compound	symmetry	case	method	remark	result
Te3 Y2(010)	Fddd	-	r²SCAN	-	specific surface energy 0.39 J m-2
Ga2 Mg1 N4 Si1	I-42m	-	HSE06	-	computed band-gap energy 4.20 eV
Bi2 Cl1 Er1 O4	P4/mmm	-	HSE06	4f levels left out	computed Eg^dir 2.85 eV; computed Eg (with SOC) 2.30 eV
Li2 O3 Si1	Cmc21	-	r²SCAN	-	magnetic moment 0.00 μB/atom
BiCuOTe	P4/nmm	-	HSE06 with spin-orbit coupling	-	ΔEg (smallest vertical gap minus band gap, HSE06 with SOC) 0.10 eV; SOC-induced band gap narrowing (HSE06) 0.22 eV
Ca16 Cr1 Mo15 O48	P-1	-	r²SCAN+U	-	V/N 11.9 Å³/atom
Ga1 Nb3 O9	Pmc21	neutral vacant oxygen site (Va(O)), O-rich chemical potentials	r²SCAN	-	ΔEf 4.16 eV
C2 Ta1 Ti1	R-3m	isolated P impurity	r²SCAN	-	E_sol(P_C) 0.84 eV; heat of solution of phosphorus on the carbon sublattice at the solubility limit 2.25 eV; relaxation volume of P on the C site 9.7 Å^3
Ni1 P1 Rh1	P4/nmm	-	r²SCAN	-	formation enthalpy -0.70 eV per atom
O4 Sn1 Zr1	Cmmm	aluminum in an interstitial position (Al(i))	the study of a defect (r²SCAN, against HSE06's band edges, with one trapped carrier's self-interaction removed)	-	defect formation energy E_f (EF at midgap, most favorable chemical potentials) -0.52 eV; interstitial formation energy at mid-gap (elemental reference) -4.58 eV
Be1 Cu2 Sn1 Te4	I-4	-	r²SCAN+rVV10, without spin-orbit coupling, over all directions	-	electron effective mass 0.22 m0
O7 Pd1 Sm4(100)	P-1	-	r²SCAN	4f levels left out	ionization potential (IP) 4.97 eV